Q: What does r2SCAN+rVV10 give for Ba₂CaF₆ (space group No. 14)?
A: The volume per atom is 16 Å³/atom.

Task: estimate the r²SCAN result for YTiNbO₆ (space group No. 8).
Answer: volume per atom 13 Å³/atom

Q: What does VASP (PBEsol with hybrid band edges) give for GaP grown at 1000 °C (anion share 0.6) with Zn at a doping level of 10^19.7 cm⁻³?
A: The log10 of the p-type carrier density in 1/cm³ is 19.45, the log10 of the compensating charge concentration in cm⁻³ is 19 and the dopant supersaturation is -0.0347 eV.

Task: estimate the r²SCAN result for Li₂AcRh₃ (space group No. 191).
Answer: volume per atom 17 Å³/atom